Computed values

When ScTa₂Fe₉ in #12 is calculated with r²SCAN, the DOS within ~0.4 eV of EF is 0.619 states/eV per atom, the spin polarization ratio near the Fermi energy is -5.37 % and the max. atomic spin moment ms is 2.473 μB.
When Br on the Se site (site 5 of 7) in TaPt₄Se₇Te₃ in #156 (1 in every 21 substituted) is calculated with rev-vdW-DF2, the DOS within ~0.4 eV of EF is 0.431 states/eV per atom.